DFT results

* wurtzite aluminum nitride, S<sub>N</sub>–Ti<sub>Al</sub> center, charge +1, spin 1/2, about Cs symmetry, nucleus: Al with 4 N at 1.86 to 1.94 Å, 2.76 Å from the atom with the most spin, mean of 2 alike: HSE (remark: the isotropic part lacks core polarization) isotropic ²⁷Al HFCC 12.6 MHz, ²⁷Al dipolar hyperfine coupling b (A<sub>∥</sub> = a<sub>iso</sub> + 2b) -0.46 MHz